With DFT-r2SCAN, we obtain for TbAlGeTe (P3m1) a formation enthalpy of -0.9 eV/atom. With DD-r2SCANH with spin-orbit coupling, we obtain for Zn₂InSbO₆ (No. 146) a computed energy band gap of 4.1 eV. Calculations on Mg₂Ti₂AlB₁₀ (No. 191) with DFT-r2SCAN yield a density of 3.48 g cm⁻³, an energy above the convex hull of competing phases of 3 meV atom⁻¹, a cohesion energy of 5.77 eV/atom and a density of states at the Fermi energy of 0.10 per eV per atom. Calculations on Ti₄CCl₄ (No. 164) with optB86b-vdW yield a computed energy band gap of 0.0 eV. With DFT-HSE06, we obtain for RbGaSbH (No. 156) a volume of 27 Å³ per atom. With DFT-r2SCAN, we obtain for SiN (silicon mononitride) (No. 36) a volume of 13 Å³ per atom. With DFT-PBE, we obtain for Li₃Sr₂Al (No. 194) a density of 2.20 g cm⁻³, an energy above the convex hull of competing phases of 15 meV atom⁻¹, a cohesion energy of 1.99 eV/atom and a density of states at the Fermi energy of 0.67 per eV per atom. With DFT-r2SCAN, we obtain for MnNiCuGe₂ (No. 51) a transport spin polarization (negative if minority spins dominate) of 34 %, a lowest plasma frequency ωp along any direction of 3.96 eV, a ħω_p (largest principal component) of 5.19 eV, a ρ0λ of 13.3 10⁻¹⁶ Ω m², a (ρλ)_min (best transport axis) of 11.5 10⁻¹⁶ Ω m² and a worst-axis ρλ product of 18.2 10⁻¹⁶ Ω m². Calculations on IrPS (Pca21) with DFT-HSE06 yield a computed smallest valence-to-conduction band separation at the same k-point of 3.37 eV, a computed band gap including spin-orbit coupling of 2.47 eV, a density of 9.45 g cm⁻³ and an energy above the convex hull of competing phases of -229 meV atom⁻¹. Experimentally, IrPS (pyrite type) has a density of 9.4 g/cm³ (298 K, X-ray density). Calculations on ZrGeTe₃Se (No. 36) with r2SCAN+rVV10 yield a formation enthalpy of -0.7 eV/atom. Calculations on LiPbO(OH) (No. 129) with DFT-HSE06 yield a computed smallest valence-to-conduction band separation at the same k-point of 2.93 eV. With DFT-r2SCAN, we obtain for NdZnAsO (P4/nmm) a volume of 18 Å³ per atom.